Simulation summary

## PuIn3 (space group P4/mmm), under biaxial strain of +1.6% in the (001) plane
PET-OMat-S (machine-learned potential) results
remark: not the ground state
strain energy per atom: 3.143 meV atom⁻¹
average in-plane normal stress (+ tensile, − compressive): 1.220 GPa

## Bi4Te4SeS (space group P2/m), -0.75% strain applied along the [010] axis
rev-vdW-DF2 results
strain energy per atom: 0.326 meV atom⁻¹
applied uniaxial stress (σ > 0 for tension): -0.410 GPa